First-principles data

Calculations on a neutral bromine interstitial in Cs2Ge2Br3I3 (#8) (30-atom supercell) with GGA-PBEsol yield a calculated largest energy gap near the Fermi level of 0.906 eV and a calculated electronic gap between occupied and empty levels of 0.000 eV.
Calculations on the (100) surface plane of TiWTe8 (#89) (film 6.4 angstroms in thickness) with GGA-PBEsol yield an E_surf of 0.19 J/m^2.
Calculations on scandium substituting for vanadium in MoVS3Se (#156) (1 of 4 replaced) with PBE+D3(BJ) yield a cell length a of 3.209 Å, a c lattice constant of 12.09 Å, an avg. dopant–NN distance (6 neighbors) of 2.534 Å and a change in average atomic volume of 2.342 %.
With GGA-PBE, we obtain for the (10-10) surface plane of Mg2ZnO3 (#164) (film 7.8 angstroms in thickness) (remark: doubtful: the gap is so narrow that the bands may be crossed or inverted) a calculated minimum direct band gap of 0.117 eV.
Calculations on the (10-10) surface plane of HfTi2N3 (#164) (film 7.9 angstroms in thickness) with SCAN (remark: doubtful: it includes the strain energy of another functional's geometry) yield an E_surf of 2.75 J/m^2.
With revPBE, we obtain for the (110) surface plane of Hf6Al2CN (#12) (film 6.3 angstroms in thickness) an electron work function of 2.83 eV.
Calculations on TaNbN2 (#25) with WC yield a density of states within about 0.4 eV of the Fermi energy of 0.093 states/eV per atom.
Calculations on carbon substituting for nitrogen (next to 3 Si) in Ge3Si3N8 (#174) (with 12.5% carbon) with r²SCAN (remark: doubtful) yield a net spin magnetisation per cell of 0.111 μB and a maximum site-projected spin moment of 0.051 μB.